{"formula": "niobium", "sg": "Im3̄m, cubic", "case": "Ru interstitial migration", "xc": "RPBE on r2SCAN geometries", "remark": "the same calculation in r2SCAN missed its lab check", "energy of the highest saddle above the substitutional guest [eV]": 3.49}
{"formula": "tungsten", "sg": "Pm3̄n, cubic", "case": "Cu interstitial migration", "xc": "optB86b-vdW on r2SCAN geometries", "remark": "the same calculation in r2SCAN missed its lab check", "energy of the highest saddle above the substitutional guest [eV]": 5.17}
{"formula": "zirconium", "sg": "P6₃/mmc, hexagonal", "case": "Ru interstitial migration", "xc": "RPBE on r2SCAN geometries", "remark": "the same calculation in r2SCAN missed its lab check", "energy of the highest saddle above the substitutional guest [eV]": 0.98}
{"formula": "hafnium", "sg": "P6₃/mmc, hexagonal", "case": "Ru interstitial migration", "xc": "RPBE on r2SCAN geometries", "remark": "the same calculation in r2SCAN missed its lab check; a lower path may be missing", "energy of the highest saddle above the substitutional guest [eV]": 1.76}